Simulation summary

Rb2MnCl4 (I4/mmm)
functional: r²SCAN
calculated density: 2.96 g/cm^3
decomposition energy (negative if stable): -5 meV per atom
cohesive energy of the solid: 3.44 eV/atom
lab value: density 2.96 g/cm³ (K2NiF4 type, pycnometry)

Li2ScPd (F-43m)
functional: GGA-PBE
calculated density: 4.06 g/cm^3
cohesive energy of the solid: 3.10 eV/atom
Fermi-level density of states: 0.71 per eV per atom